monoclinic HfO2 (P21/c), Ir_Hf defect, spin magnetic moments of 1 and 0 μB in charge states 0 and -1, respectively
functional: r2SCAN
remark: the host also self-traps holes; such barriers missed their lab check, and real ones can be far lower
hole capture barrier from Marcus theory (initial charge state -1): 0.43 eV